Calculated properties

PtLaSbO6 (space group P-31c, #163) by r²SCAN -> relative energy vs. P312 ordering -0.105 meV per atom